DFT results

rearranged amorphous SiO2 with F, one impact of a neutral 35 eV Ar atom, incident along the normal, aimed at a point 0.1 Å from the highest Si atom, on a line that passes 0.89 Å from F 0.8 Å above the top and 0.10 Å from Si 0.4 Å below the top, slab at 0 K, depths below the host's highest atom, negative above it by r²SCAN molecular dynamics (remark: one trajectory, not a mean; a learned potential made the glass) => depth of the projectile (at 1 fs) -3.96 Å, depth of the projectile (at 6 fs) -3.31 Å, depth of the projectile (at 11 fs) -2.67 Å, depth of the projectile (at 16.4 fs) -2.02 Å, depth of the projectile (at 17.5 fs) -1.90 Å, depth of the projectile (at 23.9 fs) -1.35 Å